Hf₂TiVO₈ (space group No. 8) | MACE-MPA-0+D3(BJ) (machine-learned potential) | polycrystalline shear modulus in the Voigt-Reuss-Hill approximation 41.58 GPa | VRH-averaged elastic modulus E 113.2 GPa | νH 0.361 | longitudinal wave velocity of the polycrystalline aggregate 5.625 km s⁻¹ | transverse wave speed cT in a polycrystalline solid 2.623 km s⁻¹ | ΘD (elastic) 370.5 K
B2 AlRu (space group Pm-3m) | DFT-PBEsol (remark: without LO-TO splitting) | highest optical phonon frequency at Γ 322 cm⁻¹